- GaN:Zn (P6₃mc) with [Zn] = 9.2×10²⁰ cm⁻³ (2.08% of Ga sites), periodic neutral impurities, r2SCAN lattice of the undoped host, spin-orbit coupling neglected: HSE06 on r2SCAN geometries (remark: this method missed its lab check) theoretical bandgap shift upon doping, measured between the host-like band edges -0.101 eV
- hexagonal SiC (4H, P6₃mc) containing 7.6×10²⁰ Ge atoms/cm³ in place of 1.56% of the Si atoms, periodic supercell, dopant charge state q = 0, h site next to 4 C, undoped r2SCAN cell parameters, site point group 3m, SOC not included: HSE06 on r2SCAN geometries (remark: this method missed its lab check; another form is close in energy, and other methods may prefer it) theoretical bandgap shift upon doping, measured between the host-like band edges 0.006 eV
- 3C-SiC (F-43m) with P on 3.12% of the C sites (1.5×10²¹ cm⁻³), periodic array of neutral dopants, at the undoped r2SCAN lattice, no spin-orbit coupling: r²SCAN (remark: the same calculation in HSE06 missed its lab check) theoretical bandgap shift upon doping, measured between the host-like band edges -0.100 eV
- hexagonal SiC (4H, P6₃mc) containing 3.8×10²⁰ Ge atoms/cm³ in place of 0.781% of the Si atoms, periodic supercell, dopant charge state q = 0, h site next to 4 C, undoped r2SCAN cell parameters, site point group 3m, SOC not included: LAK on r2SCAN geometries (remark: the same calculation in HSE06 missed its lab check; another form is close in energy, and other methods may prefer it) theoretical bandgap shift upon doping, measured between the host-like band edges 0.003 eV
- rhombohedral InGaZnO4 (R3m) with Ti substituting for 11.1% of the In (1.4×10²¹ dopants per cm³), ordered uncharged dopants in a crystal with separate gallium and zinc layers, r2SCAN-optimized lattice of the undoped material, spin-orbit effects ignored: TASK on r2SCAN geometries (remark: the same calculation in HSE06 missed its lab check; dopant states pin the Fermi level, so the carrier count is an estimate) theoretical bandgap shift upon doping, measured between the host-like band edges 0.093 eV
- GaAs (F-43m) with Be on 6.25% of the Ga sites (1.4×10²¹ cm⁻³), periodic array of neutral dopants, at the undoped r2SCAN lattice, no spin-orbit coupling: LAK on r2SCAN geometries (remark: the same calculation in HSE06 missed its lab check) theoretical bandgap shift upon doping, measured between the host-like band edges 0.046 eV
- antimony-doped Si3Ge (P-4m2) containing 2.5×10²⁰ cm⁻³ of substitutional Sb_Si (0.694% of that sublattice), ordered alloy, periodic array of neutral dopants, site beside 2 Si and 2 Ge, at the undoped r2SCAN lattice, site symmetry mm2, no spin-orbit coupling: TASK on r2SCAN geometries (remark: the same calculation in HSE06 missed its lab check; another form is close in energy, and other methods may prefer it) theoretical bandgap shift upon doping, measured between the host-like band edges -0.024 eV
- ZnO (space group P63mc) doped with 1.2×10²¹ cm⁻³ S (2.78% of the O sublattice), periodic neutral impurities, r2SCAN lattice of the undoped host, spin-orbit coupling neglected: r²SCAN (remark: the same calculation in HSE06 missed its lab check) theoretical bandgap shift upon doping, measured between the host-like band edges -0.004 eV
- F-43m GaAs containing 8.1×10²⁰ cm⁻³ of Ge_As defects (3.7% of As sites), periodic neutral impurities, r2SCAN lattice of the undoped host, spin-orbit coupling neglected: TASK on r2SCAN geometries (remark: the same calculation in HSE06 missed its lab check) theoretical bandgap shift upon doping, measured between the host-like band edges -0.100 eV
- 3C-SiC (space group F-43m) doped with 1.8×10²¹ cm⁻³ Te occupying 3.7% of the Si sites, regular array of uncharged dopant atoms, r2SCAN-optimized cell of the undoped host, site point group -43m, spin-orbit effects omitted: HSE06 on r2SCAN geometries (remark: this method missed its lab check; another form is close in energy, and other methods may prefer it) theoretical bandgap shift upon doping, measured between the host-like band edges -0.201 eV
- rhombohedral InGaZnO4 (R3m) with Nb substituting for 11.1% of the Zn (1.4×10²¹ dopants per cm³), ordered uncharged dopants in a crystal with separate gallium and zinc layers, r2SCAN-optimized lattice of the undoped material, spin-orbit effects ignored: TASK on r2SCAN geometries (remark: the same calculation in HSE06 missed its lab check) theoretical bandgap shift upon doping, measured between the host-like band edges 0.162 eV
- cubic SiC (3C, F-43m) doped with 7.6×10²⁰ cm⁻³ Te (1.56% of the C sites), periodic neutral impurities, r2SCAN lattice of the undoped host, spin-orbit coupling neglected: LAK on r2SCAN geometries (remark: the same calculation in HSE06 missed its lab check) theoretical bandgap shift upon doping, measured between the host-like band edges -0.218 eV
- ZnO (P63mc) with Hf on 2.78% of the Zn sites (1.2×10²¹ cm⁻³), periodic array of neutral dopants, at the undoped r2SCAN lattice, no spin-orbit coupling: r²SCAN (remark: the same calculation in HSE06 missed its lab check) theoretical bandgap shift upon doping, measured between the host-like band edges -0.061 eV
- β polymorph of Ga2O3 (C2/m) with 6.3×10²⁰ silicon atoms per cm³ in place of 1.67% of its gallium atoms, periodically repeated neutral dopants, site with 4 O neighbors, r2SCAN lattice constants of the pristine host, no SOC: TASK on r2SCAN geometries (remark: the same calculation in HSE06 missed its lab check) theoretical bandgap shift upon doping, measured between the host-like band edges -0.020 eV
- crystalline InGaZnO4 (R3m) containing 7.7×10²⁰ cm⁻³ of substitutional Lu on 6.25% of the Zn positions, ordered uncharged dopants in a crystal with separate gallium and zinc layers, r2SCAN-optimized lattice of the undoped material, spin-orbit effects ignored: TASK on r2SCAN geometries (remark: the same calculation in HSE06 missed its lab check) theoretical bandgap shift upon doping, measured between the host-like band edges 0.048 eV
- H-doped β-Ga2O3 (C2/m, 2.78% of O sites substituted, 1.6×10²¹ cm⁻³), neutral dopant in a periodic supercell, site coordinated by 3 Ga (1 tetrahedral), undoped r2SCAN lattice parameters, Cs site symmetry, without SOC: TASK on r2SCAN geometries (remark: the same calculation in HSE06 missed its lab check; another form is close in energy, and other methods may prefer it) theoretical bandgap shift upon doping, measured between the host-like band edges 0.156 eV
- InAs (F-43m) with Zn on 3.12% of the In sites (5.6×10²⁰ cm⁻³), periodic array of neutral dopants, at the undoped r2SCAN+rVV10 lattice, no spin-orbit coupling: HSE06 on r2SCAN geometries (remark: this method missed its lab check) theoretical bandgap shift upon doping, measured between the host-like band edges -0.011 eV
- F-43m InP containing 6.1×10²⁰ cm⁻³ of Si_In defects (3.12% of In sites), non-SOC calculation, ordered array of charge-neutral dopants, undoped r2SCAN+rVV10 cell parameters: r²SCAN (remark: the same calculation in HSE06 missed its lab check) theoretical bandgap shift upon doping, measured between the host-like band edges -0.071 eV
- InP (space group F-43m) doped with C to 1.2×10²¹ cm⁻³ (6.25% substitution of P), non-SOC calculation, ordered array of charge-neutral dopants, undoped r2SCAN+rVV10 cell parameters: r²SCAN (remark: the same calculation in HSE06 missed its lab check) theoretical bandgap shift upon doping, measured between the host-like band edges -0.197 eV
- 2H-WS2 (P63/mmc) with Nb on 4.17% of the W sites (7.7×10²⁰ cm⁻³), bulk layered crystal, periodic array of neutral dopants, at the undoped r2SCAN+rVV10 lattice, no spin-orbit coupling: TASK on r2SCAN+rVV10 geometries (remark: the same calculation in HSE06 missed its lab check) theoretical bandgap shift upon doping, measured between the host-like band edges -0.060 eV
- arsenic-doped Si3Ge (P-4m2) containing 7.5×10²⁰ cm⁻³ of substitutional As_Si (2.08% of that sublattice), ordered alloy, periodic array of neutral dopants, site beside 2 Si and 2 Ge, at the undoped r2SCAN lattice, site symmetry mm2, no spin-orbit coupling: LAK on r2SCAN geometries (remark: the same calculation in HSE06 missed its lab check; another form is close in energy, and other methods may prefer it) theoretical bandgap shift upon doping, measured between the host-like band edges 0.011 eV
- ZnO (space group P63mc) doped with 2.6×10²¹ cm⁻³ Ti (6.25% of the Zn sublattice), periodic neutral impurities, r2SCAN lattice of the undoped host, spin-orbit coupling neglected: TASK on r2SCAN geometries (remark: the same calculation in HSE06 missed its lab check; dopant states pin the Fermi level, so the carrier count is an estimate) theoretical bandgap shift upon doping, measured between the host-like band edges -0.013 eV
- SiGe (F-43m) with N on 0.926% of the Si sites (2.2×10²⁰ cm⁻³), ordered alloy, periodic array of neutral dopants, at the undoped r2SCAN lattice, no spin-orbit coupling: r²SCAN (remark: not checked against measurements) theoretical bandgap shift upon doping, measured between the host-like band edges 0.034 eV
- 2H-WSe2 (P63/mmc) with 6.25% of the Se atoms replaced by As (2.0×10²¹ cm⁻³), neutral dopants periodically arranged in the layered bulk, cell fixed to the undoped r2SCAN+rVV10 one, spin-orbit interaction omitted: r2SCAN on r2SCAN+rVV10 geometries (remark: the same calculation in HSE06 missed its lab check) theoretical bandgap shift upon doping, measured between the host-like band edges -0.152 eV
- hexagonal SiC (4H, P6₃mc) containing 7.6×10²⁰ Sn atoms/cm³ in place of 1.56% of the C atoms, periodic supercell, dopant charge state q = 0, h site next to 4 Si, undoped r2SCAN cell parameters, site point group 3m, SOC not included: TASK on r2SCAN geometries (remark: the same calculation in HSE06 missed its lab check; another form is close in energy, and other methods may prefer it; other states lie between the host-like edges) theoretical bandgap shift upon doping, measured between the host-like band edges 0.100 eV
- GaN (space group P63mc) doped with 2.7×10²¹ cm⁻³ Ge (6.25% of the Ga sublattice), periodic neutral impurities, r2SCAN lattice of the undoped host, spin-orbit coupling neglected: HSE06 on r2SCAN geometries (remark: this method missed its lab check) theoretical bandgap shift upon doping, measured between the host-like band edges -0.394 eV
- Ge (Fd-3m) with In on 1.85% of the Ge sites (8.1×10²⁰ cm⁻³), periodic array of neutral dopants, at the undoped r2SCAN lattice, no spin-orbit coupling, conduction band edge taken at L: TASK on r2SCAN geometries (remark: the same calculation in HSE06 missed its lab check; the band edge that is followed isn't the host's outermost in this method) theoretical bandgap shift upon doping, measured between the host-like band edges -0.118 eV
- tantalum-doped 2H-MoS2 (P63/mmc) at a doping level of 7.7×10²⁰ atoms/cm³ (4.17% Mo-site substitution), neutral dopants periodically arranged in the layered bulk, cell fixed to the undoped r2SCAN+rVV10 one, spin-orbit interaction omitted: r2SCAN on r2SCAN+rVV10 geometries (remark: the same calculation in HSE06 missed its lab check) theoretical bandgap shift upon doping, measured between the host-like band edges -0.039 eV
- β polymorph of Ga2O3 (C2/m) with 6.3×10²⁰ zirconium atoms per cm³ in place of 1.67% of its gallium atoms, periodically repeated neutral dopants, site with 6 O neighbors, r2SCAN lattice constants of the pristine host, no SOC: TASK on r2SCAN geometries (remark: the same calculation in HSE06 missed its lab check) theoretical bandgap shift upon doping, measured between the host-like band edges 0.036 eV
- F-43m GaAs containing 3.4×10²⁰ cm⁻³ of Ge_Ga defects (1.56% of Ga sites), periodic neutral impurities, r2SCAN lattice of the undoped host, spin-orbit coupling neglected: r²SCAN (remark: the same calculation in HSE06 missed its lab check) theoretical bandgap shift upon doping, measured between the host-like band edges -0.116 eV
- crystalline InGaZnO4 (R3m) containing 7.7×10²⁰ cm⁻³ of substitutional Zr on 6.25% of the Zn positions, ordered uncharged dopants in a crystal with separate gallium and zinc layers, r2SCAN-optimized lattice of the undoped material, spin-orbit effects ignored: r²SCAN (remark: the same calculation in HSE06 missed its lab check) theoretical bandgap shift upon doping, measured between the host-like band edges 0.050 eV
- phosphorus-doped 2H-MoSe2 (P63/mmc) at a doping level of 5.0×10²⁰ atoms/cm³ (1.56% Se-site substitution), neutral dopants periodically arranged in the layered bulk, cell fixed to the undoped r2SCAN+rVV10 one, spin-orbit interaction omitted: r2SCAN on r2SCAN+rVV10 geometries (remark: the same calculation in HSE06 missed its lab check) theoretical bandgap shift upon doping, measured between the host-like band edges -0.060 eV